tetragonal RhNi$_{2}$Ti (P4/mmm)
functional: r²SCAN
largest atomic moment: 0.42 μB
magnetisation: 0.17 T
size of the spin polarisation at Fermi level: 58 %
lead of parallel spins over the best other order: 23 meV per magnetic atom

monoclinic Ce$_{4}$La$_{2}$O$_{11}$ (P2$_{1}$/c)
functional: r²SCAN
volume: 15.0 Å³ per atom

La4Mo3O12 (P-1)
functional: r²SCAN+U
net moment: 0.00 μB per atom

triclinic In$_{7}$GeCAs$_{7}$S$_{32}$ (P1)
functional: r²SCAN+rVV10
density: 3.43 g/cm³
energy above competing phases: 119 meV/atom
cohesive energy: 3.38 eV/atom

monoclinic TaLi$_{5}$O$_{5}$ (C2/m)
functional: HSE
theoretical band gap: 5.40 eV

tetragonal PtPdSe$_{2}$ (P4$_{2}$/m)
functional: r²SCAN
density: 9.57 g/cm³
energy above competing phases: 9 meV/atom
cohesive energy: 4.09 eV/atom

Pd2Hg2Al (Cmmm)
functional: r²SCAN
volume: 17.5 Å³ per atom

trigonal Ca$_{2}$CN$_{2}$F$_{2}$ (P$\bar{3}$m1)
functional: r²SCAN+rVV10
density: 2.69 g/cm³
energy above competing phases: 11 meV/atom
cohesive energy: 5.79 eV/atom

hexagonal Pt$_{3}$V (P6$_{3}$/mmc)
functional: r²SCAN
gain of a non-collinear order over the lowest collinear one: 3.5 meV per magnetic atom
gain of a non-collinear order with the crystal held: 0.0 meV per magnetic atom
gain of a non-coplanar order over the lowest flat or collinear one: 0.0 meV per magnetic atom
gain of the lowest order found, collinear or not, over the try's own: 11.8 meV per magnetic atom
angle between the nearest spins that lie on no one line: 120 °
net moment per magnetic atom with spins free to turn: 0.00 μB

orthorhombic NbSnO$_{4}$ (Cmmm)
functional: r²SCAN+rVV10
shear modulus: 95 GPa
Young's modulus: 250 GPa

YSc2In3Se6 (P63/mcm)
functional: HSE
theoretical least direct gap: 0.64 eV
theoretical band gap with spin-orbit coupling: 0.60 eV

rhombohedral HfRbAsS (R3m)
functional: r²SCANh
theoretical least direct gap: 2.08 eV
theoretical band gap with spin-orbit coupling: 1.07 eV
density: 6.01 g/cm³
energy above competing phases: 33 meV/atom

B3C26N3 (R3m), (0001) surface
functional: r²SCAN+D4
remark: may be polar
surface energy: 0.18 J/m²

Cd3ZnTe4 (I-42m), (110) surface
functional: r²SCAN+rVV10
semilocal electron affinity: 4.05 eV
semilocal ionisation energy: 5.45 eV

tetragonal HgBa$_{3}$Na$_{2}$Po$_{2}$Te$_{2}$ (P4/nmm)
functional: HSE
theoretical least direct gap: 1.77 eV

tetragonal Zn$_{2}$Ba$_{4}$O (I4/mmm)
functional: r²SCAN
density: 4.72 g/cm³
energy above competing phases: 70 meV/atom
cohesive energy: 2.83 eV/atom
states at Fermi level: 0.43 per eV per atom